DFT results

r²SCAN run on excess nitrogen atom in a-Ti35Si22N43, mean over configurations, highest saddle point along the easiest infinite (percolating) pathway (remark: a learned potential made the glass) finished: d_NN of N = 1.75 Å, CN of N = 4